| Formula | Space group | Theory | Result |
|---|---|---|---|
| CrNiSi2 | P21 | r2SCAN meta-GGA | ρ 5.96 g/cc; formation energy with respect to competing phases 64 meV atom⁻¹; cohesive energy per atom 4.68 eV per atom; total density of states (TDOS) at E_F 0.36 per eV per atom |
| Au2Ga3Al intermetallic | Pn-3m, cubic | r2SCAN meta-GGA | theoretical band gap 0.0 eV |